Calculated properties

gallium monoarsenide (GaAs) (#216) (under (001)[100] shear, all other stress components relaxed) was studied in HSE06 on r2SCAN geometries (remark: the same calculation in r2SCAN missed its lab check; a rough estimate, from a coarse k-mesh), where its ideal shear strength (estimated at r2SCAN's peak strain) equals 12.5 GPa.